Calculated properties

orthorhombic Cs₂SnAs₂ in Ibam was studied in r2SCAN+rVV10, where its density equals 4.52 g/cm³, its energy above competing phases equals -42 meV/atom and its cohesive energy equals 2.83 eV/atom.